DFT results

Ti5Se4 [I4/m]; r2SCAN (remark: the magnetic order is undecided); largest atomic moment 0.64 μB; magnetisation 0.00 T; size of the spin polarisation at Fermi level 0.00 %; lead of parallel spins over the best other order -4 meV per magnetic atom